formula & symmetry & theory & remark & result \\
\hline
C3H12InN & R3m & SCAN+rVV10 & doubtful: it relaxed to a cell whose proportions differ from the given one's by over 8% & atomic volume 9.9 Å³ per atom \\
Zn3ScInSe6 & R3 & B3PW91 & - & calculated band gap 2.79 eV \\